Computed values

anti-NiAs-type NbN(10-10) slab, 10.2 Å film; r²SCAN; electronic density of states near the Fermi level (within about 0.2 eV): 0.394 states/eV per atom
rhombohedral NbScPTe<sub>2</sub> (R3m), 2D form, 3 layers; PBE+D3(BJ); electronic density of states near the Fermi level (within about 0.2 eV): 0.705 states/eV per atom
ScNbGa2, (110) film, about 8 Å thick; optB88-vdW; electronic density of states near the Fermi level (within about 0.2 eV): 0.764 states/eV per atom
orthorhombic NiCo<sub>2</sub>Ti<sub>3</sub>Si<sub>3</sub>(110) slab (Amm2), 3.5 Å film; GGA-PBE; electronic density of states near the Fermi level (within about 0.2 eV): 0.735 states/eV per atom
C54-TiSi<sub>2</sub>(010) slab, 4.1 Å film; GGA-PBEsol; electronic density of states near the Fermi level (within about 0.2 eV): 0.741 states/eV per atom
IrPd3 (P-3m1), (10-10) surface, 9.4 Å film; rVV10; electronic density of states near the Fermi level (within about 0.2 eV): 1.678 states/eV per atom
ZrS, slab model of the (110) surface, about 8 Å thick, with Te for the outermost S; GGA-PBE; electronic density of states near the Fermi level (within about 0.2 eV): 0.843 states/eV per atom
CuSnO2 (P4mm); PBEsol+D3; electronic density of states near the Fermi level (within about 0.2 eV): 0.443 states/eV per atom; mean Fermi speed: 3.235 10⁵ m/s
Zr2NbC2N (P-3m1); r2SCAN+SOC; electronic density of states near the Fermi level (within about 0.2 eV): 0.247 states/eV per atom
rhombohedral Al<sub>2</sub>CS(11-20) slab (R3m), 3.4 Å film; GGA-PBE; electronic density of states near the Fermi level (within about 0.2 eV): 0.505 states/eV per atom
WMo3 (C2/m), (100) surface, 4.4 Å film; rev-vdW-DF2 (remark: doubtful); electronic density of states near the Fermi level (within about 0.2 eV): 0.940 states/eV per atom
rhombohedral Ni<sub>2</sub>Fe<sub>3</sub>(0001) slab (R-3m), 8.1 Å film; r²SCAN; electronic density of states near the Fermi level (within about 0.2 eV): 0.987 states/eV per atom; spin polarization P close to the Fermi level: -73.84 %; largest atomic spin magnetic moment: 3.257 μ_B
orthorhombic CoB (Pnma); GGA-PBE (remark: doubtful); electronic density of states near the Fermi level (within about 0.2 eV): 0.209 states/eV per atom
B2 TiRu (Pm-3m); r2SCAN+rVV10; electronic density of states near the Fermi level (within about 0.2 eV): 0.221 states/eV per atom; mean Fermi speed: 7.398 10⁵ m/s
cubic Ga<sub>3</sub>Lu (Pm-3m); SCAN (remark: doubtful); electronic density of states near the Fermi level (within about 0.2 eV): 0.359 states/eV per atom
Ni3Cd2Sn2 (C2/m); GGA-PBE; electronic density of states near the Fermi level (within about 0.2 eV): 0.554 states/eV per atom